First-principles data

When ordered In$_{0.4}$Al$_{0.6}$P$_{0.2}$As$_{0.8}$ (space group #8) is calculated with LDA, the directional harmonic mean hole mass ⟨1/m$_h$*⟩⁻¹ is 0.383 m_e.
When SnZnO$_2$ (space group #129) is calculated with revPBE+D3, the directional harmonic mean hole mass ⟨1/m$_h$*⟩⁻¹ is 0.686 m_e.
We ran LDA on ordered Mg$_{0.5}$Zn$_{0.5}$SiN$_2$ (space group #4) (uniaxially strained by -1.5% along [001]) (remark: doubtful) and found that its directional harmonic mean hole mass ⟨1/m$_h$*⟩⁻¹ is 1.268 m_e.
When In$_3$ScO$_6$ (space group #146) is calculated with LDA (remark: doubtful), the directional harmonic mean hole mass ⟨1/m$_h$*⟩⁻¹ is 1.950 m_e.
When ordered AlP$_{0.2}$As$_{0.4}$Sb$_{0.4}$ (space group #44) is calculated with PBEsol, the directional harmonic mean hole mass ⟨1/m$_h$*⟩⁻¹ is 0.307 m_e.
We ran r2SCAN on CdGeO$_3$ (space group #167) ((0001)-plane biaxial strain: -2%) and found that its directional harmonic mean hole mass ⟨1/m$_h$*⟩⁻¹ is 1.797 m_e, its strain-induced change in total energy is 13.74 meV/atom and its average in-plane stress (σ$_{xx}$ + σ$_{yy}$)/2 (tensile > 0) is -10.60 GPa.
When ZrSiC$_2$ (space group #186) is calculated with PBE, the directional harmonic mean hole mass ⟨1/m$_h$*⟩⁻¹ is 0.246 m_e.
We ran LDA on ordered Hg$_{0.25}$Mg$_{0.75}$S$_{0.5}$Se$_{0.5}$ (space group #156) and found that its directional harmonic mean hole mass ⟨1/m$_h$*⟩⁻¹ is 0.312 m_e.
We ran PBE+D3(BJ) on AlB$_7$P$_8$ (space group #44) (remark: doubtful: the gap is so narrow that the bands may be inverted) and found that its directional harmonic mean hole mass ⟨1/m$_h$*⟩⁻¹ is 0.436 m_e.
We ran PBE+D3(BJ) on HgBi2TiO6 (space group P4mm) and found that its directional harmonic mean hole mass ⟨1/m$_h$*⟩⁻¹ is 1.043 m_e.
We ran PBEsol on quartz-type GeO$_2$ ((0001)-plane biaxial strain: +3%) (remark: doubtful) and found that its directional harmonic mean hole mass ⟨1/m$_h$*⟩⁻¹ is 3.548 m_e.
When Zr3Sn3N8 (space group R3) is calculated with PBEsol (remark: doubtful), the directional harmonic mean hole mass ⟨1/m$_h$*⟩⁻¹ is 3.764 m_e.
We ran PBE on Rb$_4$Si$_2$GeCS$_2$ (space group #8) (+2.4% axial strain along [100] at fixed cross-section) (remark: doubtful) and found that its directional harmonic mean hole mass ⟨1/m$_h$*⟩⁻¹ is 1.879 m_e.
We ran rSCAN on ordered AlP$_{0.2}$Sb$_{0.8}$ (space group #160) and found that its directional harmonic mean hole mass ⟨1/m$_h$*⟩⁻¹ is 0.216 m_e.
When 3R-MoSSe is calculated with rev-vdW-DF2, the directional harmonic mean hole mass ⟨1/m$_h$*⟩⁻¹ is 0.844 m_e.
We ran PBE on ordered Ge$_{0.5}$Si$_{0.5}$O$_2$ (space group #173) and found that its directional harmonic mean hole mass ⟨1/m$_h$*⟩⁻¹ is 2.104 m_e.
When K2AgFeF6 (space group Fm-3m) (-2% uniaxial strain along [111]) is calculated with PBE+U (remark: not the ground state; doubtful), the directional harmonic mean hole mass ⟨1/m$_h$*⟩⁻¹ is 1.683 m_e.
When AlPO$_4$ (space group #186) ((0001)-plane biaxial strain: +2.4%) is calculated with PBE+D4 (remark: doubtful), the directional harmonic mean hole mass ⟨1/m$_h$*⟩⁻¹ is 1.740 m_e.
When ordered LiTa$_{0.5}$Nb$_{0.5}$O$_3$ (space group #148) (uniaxially strained by +1.5% along [1-100]) is calculated with PBE (remark: doubtful), the directional harmonic mean hole mass ⟨1/m$_h$*⟩⁻¹ is 1.884 m_e.
When ordered In$_{0.5}$Al$_{0.5}$P (space group #115) (uniaxially strained by -1% along [001]) is calculated with GLLB-SC, the directional harmonic mean hole mass ⟨1/m$_h$*⟩⁻¹ is 0.303 m_e.
We ran r2SCAN on spinel CdY$_2$S$_4$ (1 GPa) and found that its directional harmonic mean hole mass ⟨1/m$_h$*⟩⁻¹ is 0.564 m_e.
We ran LDA on a sheet of Zr2Se3S and found that its directional harmonic mean hole mass ⟨1/m$_h$*⟩⁻¹ is 0.164 m_e.
We ran PBE on a sheet of Bi4S3Te3 (remark: doubtful) and found that its directional harmonic mean hole mass ⟨1/m$_h$*⟩⁻¹ is 0.772 m_e.
We ran r2SCAN on ordered AlP$_{0.75}$As$_{0.25}$ (space group #25) (remark: doubtful) and found that its directional harmonic mean hole mass ⟨1/m$_h$*⟩⁻¹ is 0.349 m_e.